First-principles data

| formula | symmetry | functional | remark | FrIBrCl–FrAtBrCl mixing energy (R3m endmembers as reference) [meV/atom] |
|---|---|---|---|---|
| Fr3AtI2Br3Cl3 | Cm | HSEsol | doubtful: it includes the strain energy of another functional's geometry | 0.091 |